DD-r2SCAN predicts that the Si–W complex (Si(Hf)–W(Hf)) in m-hafnium oxide (net spin 2 μB at charge 0 and 1 μB at charge -1, in a metastable form at charge -1) has a transition level above valence band (0/-1) of 5.63 eV and a transition level below conduction band (0/-1) of 0.95 eV.
HSE gives the Mg–vacancy complex (Mg(Si)–V(Si)) in 4H-silicon carbide (space group P6₃mc, #186) (on the hexagonal site of Si and the quasi-cubic site of Si, net spin 2 μB at charge -2 and 3 μB at charge -3) (remark: the same atoms are lower as another defect; the spin is unsure; may be a broken-symmetry spin state; the pair isn't bound at some charges) a transition level above valence band (-2/-3) of 2.16 eV and a transition level below conduction band (-2/-3) of 0.98 eV.
G0W0@r2SCAN + r2SCAN relaxation energies predicts that an Ag interstitial defect in HfZrO₄ (HZO) (space group P1̄, #2) (an ordered alloy) (remark: a lower state may be missing; less sure for a partly filled d or f shell; the carriers may be the host's own; the host's gap may be too narrow; not converged with the cell's size; not checked against measurements) has a transition level above valence band (+2/+1) of 1.44 eV and a transition level above valence band (+1/-1) of 4.80 eV.
G0W0@r2SCAN + r2SCAN relaxation energies predicts that Ir replacing B in c-boron nitride (remark: spin-orbit coupling matters here, and is left out; less sure for a partly filled d or f shell; an unsure finite-size correction; the host's gap may be too narrow; not converged with the cell's size; not checked against measurements) has a transition level above valence band (+2/+1) of 1.96 eV.
HSE gives Ga on Si's site next to interstitial H in zinc-blende SiGe (space group F-43m) (an ordered alloy, net spin 1 μB at charge -1 and 0 μB at charge -2, in a metastable form at charge -1) (remark: one charge is never the lowest (negative U); the pair isn't bound at some charges; depends on the cell's size) a transition level above valence band (-1/-2) of 0.46 eV and a transition level below conduction band (-1/-2) of 0.63 eV.
r²SCAN gives Al on Sn's site in rutile SnO2 (space group P42/mnm) (net spin 1 μB at charge 0 and 0 μB at charge -1) (remark: this method missed its lab check) a transition level above valence band (0/-1) of 0.20 eV and a transition level below conduction band (0/-1) of 1.58 eV.
r²SCAN gives a S substitutional in cubic diamond (carbon) (net spin 1 μB at charge +1 and 0 μB at charge 0) (remark: this method missed its lab check) a transition level above valence band (+1/0) of 3.29 eV and a transition level below conduction band (+1/0) of 1.07 eV.
HSE predicts that Hg replacing Ge in rutile germanium dioxide (in its lowest form at each charge) (remark: not checked against measurements) has a transition level above valence band (0/-1) of 1.66 eV, a pressure coefficient of the transition level's height above the valence band (0/-1) of 32 meV/GPa and a pressure coefficient of the transition level's depth below the conduction band (0/-1) of 21 meV/GPa.
HISS predicts that the Hf–vacancy complex (Hf(Al)–V(N)) in w-aluminum nitride (net spin 1 μB at charge +3 and 0 μB at charge +2) (remark: the pair isn't bound at some charges; this method missed its lab check) has a transition level above valence band (+3/+2) of 0.96 eV and a transition level below conduction band (+3/+2) of 5.66 eV.
r2SCAN+rVV10 with HSE06 band edges + a hydrogenic model with r2SCAN's band mass predicts that a K interstitial defect in cubic aluminum antimonide (remark: a lower state may be missing; spin-orbit coupling matters here, and is left out) has a transition level above valence band (+1/0) of 1.72 eV and a transition level below conduction band (+1/0) of 0.03 eV.
r2SCAN with HSE06 band edges predicts that interstitial Cu in Si2CN4 (space group Aea2) (remark: a lower state may be missing; less sure for a partly filled d or f shell; the host's gap may be too narrow) has a transition level above valence band (+2/+1) of 0.50 eV, a transition level below conduction band (+2/+1) of 5.27 eV, a transition level above valence band (+1/-1) of 3.63 eV and a transition level below conduction band (+1/-1) of 2.14 eV.
HISS predicts that the Te–C complex (Te(Si)–Cᵢ) in c-silicon (net spin 1 μB at charge +1 and 0 μB at charge 0) (remark: this method missed its lab check) has a transition level above valence band (+1/0) of 0.86 eV and a transition level below conduction band (+1/0) of 0.56 eV.